Simulation summary

- amorphous 47.9ZnO–19.8In2O3–20.4SnO2–12ZrO2 (mol%): r2SCAN+rVV10 (remark: a learned potential made the glass) density ρ 6.242 g/cm3, modulus of elasticity in tension 110 GPa, mean cation coordination number 5.21, mean bond length 2.087 angstrom, per-atom formation energy -1.93 eV per atom